When gaseous Al(CH3CH(CH3)O)(CH3S)(CH3) is calculated with ωB97X-D3(BJ), the dipole moment μ is 0.99 D.